{"formula": "SnTi2Ba3O9", "sg": "Cmm2", "case": "ε_[010] = +2.4%, uniaxial", "xc": "PBE", "calculated lowest direct bandgap [eV]": 2.469}
{"formula": "TiAlSnLaO6", "sg": "F-43m", "case": "ε_[001] = -1.2%, uniaxial", "xc": "PBE", "calculated lowest direct bandgap [eV]": 2.036}
{"formula": "AlInO3", "sg": "Imma", "case": "+2% (010) biaxial strain", "xc": "HSE06@PBE", "calculated lowest direct bandgap [eV]": 3.021}
{"formula": "Sn2S3Se", "sg": "P3m1", "case": "+2% biaxial strain in the (0001) plane, other dimensions held", "xc": "PBE0@PBE", "calculated lowest direct bandgap [eV]": 2.545}
{"formula": "rock-salt BaS", "sg": "Fm-3m", "xc": "GLLB-SC", "calculated lowest direct bandgap [eV]": 4.628, "measured": "smallest direct gap = 3.94 eV (NaCl structure, 2 K, at X)"}
{"formula": "In2AsP", "sg": "P-4m2", "xc": "PBE0", "calculated lowest direct bandgap [eV]": 1.284}
{"formula": "ZnNaP", "sg": "P4/nmm", "case": "ε_[001] = -3%, uniaxial", "xc": "PBE+D3", "calculated lowest direct bandgap [eV]": 0.829}
{"formula": "Ga5InN6", "sg": "Cm", "case": "+1% (001) biaxial strain", "xc": "PBEsol", "calculated lowest direct bandgap [eV]": 1.199}